Computed values

| Compound | System | Functional | Remark | Energy of attraction between the defect and the domain wall (negative if they repel) [eV] | Absolute energy difference between the two domains [eV] |
|---|---|---|---|---|---|
| Nd-for-Al substitution at the (112̄0) 180° domain wall of wurtzite-structure AlN | armchair inversion domain boundary, charge state 0, one defect per 107 Å² of wall area | PBEsol on r2SCAN+rVV10 geometries | not checked against measurements | 0.035 | 0.000 |
| Sc in place of Al paired with O in place of N at the 180° domain wall on (10-10) in wurtzite AlN | the zigzag inversion boundary IDB*, charge +1, defect at (0.333, 0.667, 0) and (0.333, 0.667, 0.5) of the non-polar parent's cell, one defect per 93 Å² of wall | HSE06 on r2SCAN+rVV10 geometries | not checked against measurements; uncorrected for its images' field, which can attract the wall | 0.148 | 0.284 |
| Sc in place of Al at the 180° domain wall on (21-30) in wurtzite AlN | an IDB* with a kink every 2½ cells, whose step moves those kinks, at +2% biaxial strain across the polar axis, charge 0, one defect per 82 Å² of wall | PBEsol on r2SCAN+rVV10 geometries | not checked against measurements | 0.130 | 0.000 |
| Sn-for-Al substitution at the (101̄0) 180° domain wall of wurtzite-structure AlN | IDB*-type inversion domain wall (zigzag), defect in the +1 charge state, areal defect density 1/93 Å⁻² | r2SCAN on r2SCAN+rVV10 geometries | not checked against measurements; uncorrected for its images' field, which can attract the wall | 0.015 | 0.000 |